First-principles data

ReO3-type UO3, Li_i center / DFT-HSE06 (remark: The perfect crystal gains by a distortion that a defect or a carrier set off in another calculation, so it is probably unstable at 0 K, and these numbers are for the undistorted form) / transition level ε(+/0) measured from the VBM: 2.17 eV / transition level ε(+/0) measured down from the CBM: 1.07 eV
MoTe1.867O0.133 in P63/mmc, random alloy / r²SCAN+rVV10 (remark: The cell didn't keep the structure that is given, since its atoms moved up to 0.9 Å from their sites, so its values are those of a distorted form) / E_mix: 44.2 meV atom⁻¹ / interaction parameter Ω: 1.064 eV per shared site / density: 7.41 g/cm^3 / unit-cell volume increase over the Vegard value: 2.7 %